[DFT-LDA] CuAu-ordered InGaP2 in P-4m2, -1% isotropic strain within the (001) plane: volume per atom = 21.8 Å3/atom